We ran DFT-r2SCAN on gallium and tantalum co-doped ZrO2, antipolar orthorhombic phase (Pbca), at 6.25% and 6.25% of cation sites, respectively (zero pressure, one Zr28Ga2Ta2O64 SQS) (remark: not checked against measurements) and found that its ΔE vs. Pca2_1 is 10.1 meV per formula unit.
We ran r²SCAN+rVV10 on non-polar orthorhombic (Pbcn) HfO2 with Ti on 18.8% of the cation sites (stress-free, one quasi-random Hf26Ti6O64 cell) (remark: not checked against measurements) and found that its ΔE vs. Pca2_1 is 6.7 meV per formula unit.
We ran DFT (LDA) on tetragonal (P42/nmc) Hf0.5Zr0.5O2:Fe with Fe at a cation-site fraction of 18.8% and compensating V_O at an O-site fraction of 4.69% (zero pressure, one Hf13Zr13Fe6O61 SQS) (remark: the same calculation in r2SCAN+rVV10 missed its lab check; the tetragonal cell is distorted, and is tetragonal only on average) and found that its ΔE vs. Pca2_1 is -27.0 meV per formula unit.
When tetragonal (P42/nmc) Hf0.5Zr0.5O2 with Gd on 6.25% of the cation sites, Ce on 3.12% of the cation sites and compensating vacancies on 1.56% of the O sites (stress-free, one quasi-random Zr15Hf14Gd2CeO63 cell) is calculated with DFT-r2SCAN (remark: the same calculation in r2SCAN+rVV10 missed its lab check), the ΔE vs. Pca2_1 is 17.8 meV per formula unit.